distorted cubic TaN(100), bare, reaction Ru(dmbd)(CO)3 → RuC9H10O3* (in which its C bonds to the surface's N; Ru(dmbd)(CO)3 = tricarbonyl(2,3-dimethylbutadiene)ruthenium), 1.54 nm² cell; r²SCAN+rVV10 (remark: a structure isn't fully relaxed; the ideal slab's distortion is peculiar to this cell); length of the C-N bond created by the reaction, measured in the product: 1.42 Å
bare Pt(111), HfCl4 adsorbed on a full inhibitor layer of pyridine (bound by pyridine → C5H4N* + ½ H2; 4.2 per nm²), 1.67 nm² cell, gas at 10 Pa; transition-state theory on optB88-vdW//r²SCAN+rVV10 (remark: not checked against measurements; with estimated vibrations); log10 of the fractional coverage of physisorbed or chemisorbed intact molecules in equilibrium with the gas at 250 °C, not counting reactions: -7.8
clean WC(0001) (W-terminated), reaction HfCl4 → HfCl3* + Cl* at a full inhibitor layer of (dimethylamino)trimethylsilane (bound by SiMe3(NMe2) → SiC4H12N* + CH3*; 1.1 per nm²), 0.88 nm² cell; r²SCAN+rVV10 (remark: not checked against measurements); ETS relative to the separated reactants: -1.76 eV; activation barrier from the adsorbed state: 0.10 eV; E(adsorbed products) − E(separated reactants): -1.82 eV
amorphous HfO2 with 6.7 OH per nm², reaction C2H5S2* → C2H4S + S* + H* at a full inhibitor layer of 1,2-ethanedithiol (bound by ethanedithiol + OH* → C2H5S2* + H2O; 3.3 per nm²), 1.19 nm² cell; transition-state theory on rev-vdW-DF2//r²SCAN+rVV10 (remark: r2SCAN+rVV10 missed its lab check on layers' densities and losses; one patch of a glass that a learned potential made; with estimated vibrations); log10(kf/s⁻¹) at 250 °C: -6.6